DFT results

We ran the Bethe-Salpeter equation (on r2SCAN's bands) on lithium cyanamide (I4/mmm) and found that its binding energy of the lowest singlet exciton by the Bethe-Salpeter equation is 1.030 eV and its height of the lowest singlet exciton above the lowest triplet is 634.7 meV. We ran the Bethe-Salpeter equation (on r2SCAN's bands) on Cl<sub>3</sub>CsHg (P4/mbm) (gap: HSE06) and found that its binding energy of the lowest singlet exciton by the Bethe-Salpeter equation is 0.316 eV and its height of the first bright exciton above the lowest singlet is 55 meV.